{"compound": "reaction C₂H₅I(g) → CH₃CHI(g) + H(g)", "system": "parent molecule: iodoethane", "method": "r2SCAN-D4//ωB97X-D3(BJ)", "remark": "not checked against measurements", "bond dissociation energy at 0 K [eV]": 3.93}